Formula, Space group, Theory, Remark, Result, measured
Na2TeO3, P-3, MACE-MPA-0 (machine-learned potential), -, shear modulus (VRH average) 16.00 GPa; VRH-averaged elastic modulus E 40.98 GPa; C11 73.60 GPa; C12 24.80 GPa; C13 7.24 GPa; C33 59.40 GPa, -
ordered Sc0.5In0.5N, C2/m, PBE, -, shear modulus (VRH average) 107.5 GPa; VRH-averaged elastic modulus E 269.4 GPa, -
Ca3GeS, Imma, PBEsol, -, shear modulus (VRH average) 17.40 GPa; VRH-averaged elastic modulus E 45.76 GPa; Poisson's ratio from the Hill-averaged bulk and shear moduli 0.315; longitudinal sound velocity vl (polycrystalline) 4.871 km/s; transverse sound velocity vt of the polycrystalline aggregate 2.533 km/s; Debye temperature from elastic constants 279.5 K, -
ordered NiGe0.5Si0.5, Pmc2_1, PET-OMat-S (machine-learned potential), -, shear modulus (VRH average) 55.97 GPa; VRH-averaged elastic modulus E 149.1 GPa; Poisson's ratio from the Hill-averaged bulk and shear moduli 0.332; longitudinal sound velocity vl (polycrystalline) 5.626 km/s; transverse sound velocity vt of the polycrystalline aggregate 2.823 km/s; Debye temperature from elastic constants 402.0 K, -
PtCuAl3, P3m1, EAM (force field), doubtful: it relaxed to a cell whose proportions differ from the given one's by over 8%, shear modulus (VRH average) 12.62 GPa; VRH-averaged elastic modulus E 36.12 GPa; C11 108.5 GPa; C12 99.77 GPa; C13 59.99 GPa; C33 130.8 GPa, -
MgTiO3, R32, SevenNet-0 (machine-learned potential), -, shear modulus (VRH average) 70.33 GPa; VRH-averaged elastic modulus E 184.4 GPa; C11 260.9 GPa; C12 125.5 GPa; C13 103.8 GPa; C33 273.4 GPa, -
Fe2CoNi, P4/mmm, MACE-MPA-0 (machine-learned potential), -, shear modulus (VRH average) 57.32 GPa; VRH-averaged elastic modulus E 153.2 GPa; C11 190.4 GPa; C12 116.5 GPa; C13 153.2 GPa; C33 199.5 GPa, -
cubic perovskite CsCdCl3, -, RPBE, -, shear modulus (VRH average) 13.20 GPa; VRH-averaged elastic modulus E 34.26 GPa; C11 51.33 GPa; C12 16.66 GPa; C44 10.99 GPa; Poisson's ratio from the Hill-averaged bulk and shear moduli 0.298, -
zinc-blende CdTe, F-43m, PBEsol, -, shear modulus (VRH average) 13.89 GPa; VRH-averaged elastic modulus E 37.46 GPa; C11 52.24 GPa; C12 35.55 GPa; C44 19.55 GPa; Poisson's ratio from the Hill-averaged bulk and shear moduli 0.348, "shear modulus = 14 GPa (polycrystal, 298 K), Young's modulus = 37.3 GPa, C11 = 55.7 GPa (zincblende), C12 = 36.5 GPa (zinc blende), C44 = 20.44 GPa (single crystal, 293 K, ultrasonic), Poisson's ratio = 0.41 (zincblende)"
SnGe5Se2Te4, Cm, MACE-MPA-0 (machine-learned potential), -, shear modulus (VRH average) 12.81 GPa; VRH-averaged elastic modulus E 33.30 GPa; Poisson's ratio from the Hill-averaged bulk and shear moduli 0.300, -
ordered Si1.5Ge0.5C, I-4m2, PET-OMAD-S (machine-learned potential), -, shear modulus (VRH average) 77.32 GPa; VRH-averaged elastic modulus E 198.1 GPa; C11 221.9 GPa; C12 96.44 GPa; C13 119.3 GPa; C33 248.1 GPa, -
Ga2AlInAsSb3, Cm, PBEsol, doubtful, shear modulus (VRH average) 28.11 GPa; VRH-averaged elastic modulus E 71.50 GPa; Poisson's ratio from the Hill-averaged bulk and shear moduli 0.272; Vickers hardness (empirical model) 4.244 GPa; longitudinal sound velocity vl (polycrystalline) 4.135 km/s; transverse sound velocity vt of the polycrystalline aggregate 2.314 km/s, -
Mg2Zn2SnGe3O12, R3, MACE-MPA-0 (machine-learned potential), -, shear modulus (VRH average) 67.69 GPa; VRH-averaged elastic modulus E 177.3 GPa; C11 302.4 GPa; C12 131.6 GPa; C13 77.91 GPa; C33 238.5 GPa, -
Hf3S4Se2, C2/m, PET-OMat-S+D3(BJ) (machine-learned potential), -, shear modulus (VRH average) 27.85 GPa; VRH-averaged elastic modulus E 67.69 GPa, -
SnGeSi2O8, P1, MACE-MPA-0+D3(BJ) (machine-learned potential), -, shear modulus (VRH average) 22.51 GPa; VRH-averaged elastic modulus E 45.57 GPa; frequency of the highest optical mode at Γ in the computed cell 1105 1/cm; Poisson's ratio from the Hill-averaged bulk and shear moduli 0.012; longitudinal sound velocity vl (polycrystalline) 3.662 km/s; transverse sound velocity vt of the polycrystalline aggregate 2.573 km/s, -
AlB3Sb2As2, Cmm2, PET-OMAD-S+D3(BJ) (machine-learned potential), -, shear modulus (VRH average) 60.09 GPa; VRH-averaged elastic modulus E 149.2 GPa; frequency of the highest optical mode at Γ in the computed cell 630.9 1/cm; ΔH_mix relative to AlB3Sb4 (P-43m) and AlB3As4 (P-43m) 37.13 meV/atom, -